Formula	Space group	Functional	Remark	Formation energy per atom [eV per atom]
HfTa₃C₂	C2/m, No. 12	rVV10	doubtful: it includes the strain energy of another functional's geometry	-0.58
SrRh₂S₆	P-31m, No. 162	DFT-PBEsol	-	-0.61